PBEsol run on Ba₂SrMnReO₈ (No. 160) (remark: doubtful: two programs disagree under PBEsol) finished: ΔE_mix vs. R3̄m Ba₂SrMn₂O₈ and R3̄m Ba₂SrRe₂O₈ = -6.827 meV atom⁻¹